{"formula": "(C4H8N10)Cl2·2H2O", "sg": "P-1", "xc": "r²SCAN+rVV10", "E_f [eV atom⁻¹]": -0.27}
{"formula": "CaPd₂Zn₃", "sg": "P6/mmm", "xc": "DFT-r2SCAN", "E_f [eV atom⁻¹]": -0.60}